Calculated properties

## Bi6Au11ReSb12Te6(10-11) (#147)
the study of adsorption in HSE06 (starting from r2SCAN's structures) results
ΔE_ads(COOH) at the HSE06 level: -0.69 eV
E_ads(COOH) − E_ads(HCOO) (HSE06): 0.31 eV
ΔE_ads(HCOO) at the HSE06 level: -1.00 eV

## Hf13Lu3AsTe31(0001) (#156)
the study of adsorption in HSE06 (starting from r2SCAN's structures) results
ΔE_ads(COOH) at the HSE06 level: -0.77 eV

## AlBeCo2(110) (#225)
the study of adsorption in HSE06 (starting from r2SCAN's structures) results
ΔE_ads(COOH) at the HSE06 level: -1.96 eV
ΔE_ads(HCOO) at the HSE06 level: -2.14 eV
E_ads(COOH) − E_ads(HCOO) (HSE06): 0.18 eV

## CuGeAsTe(001) (#10)
the study of adsorption in HSE06 (starting from r2SCAN+rVV10's structures) results
ΔE_ads(COOH) at the HSE06 level: -0.97 eV
ΔE_ads(HCOO) at the HSE06 level: -0.38 eV
E_ads(COOH) − E_ads(HCOO) (HSE06): -0.59 eV

## NiP2(101) (#58), slab: large
the study of adsorption in HSE06 (starting from r2SCAN's structures) results
ΔE_ads(COOH) at the HSE06 level: -0.43 eV
ΔE_ads(HCOO) at the HSE06 level: -0.63 eV
E_ads(COOH) − E_ads(HCOO) (HSE06): 0.20 eV

## BaAu2Sn2 (P4/nmm), (112) surface
the study of adsorption in HSE06 (starting from r2SCAN's structures) results
ΔE_ads(COOH) at the HSE06 level: -0.96 eV
E_ads(COOH) − E_ads(HCOO) (HSE06): 0.87 eV
ΔE_ads(HCOO) at the HSE06 level: -1.83 eV

## Sn4Ni9Te8(0001) (#194)
the study of adsorption in HSE06 (starting from r2SCAN's structures) results
ΔE_ads(COOH) at the HSE06 level: -0.77 eV
ΔE_ads(HCOO) at the HSE06 level: -0.98 eV
E_ads(COOH) − E_ads(HCOO) (HSE06): 0.21 eV

## AlBeNi2(110) (#225)
the study of adsorption in HSE06 (starting from r2SCAN's structures) results
ΔE_ads(COOH) at the HSE06 level: -1.39 eV
ΔE_ads(HCOO) at the HSE06 level: -1.84 eV
E_ads(COOH) − E_ads(HCOO) (HSE06): 0.45 eV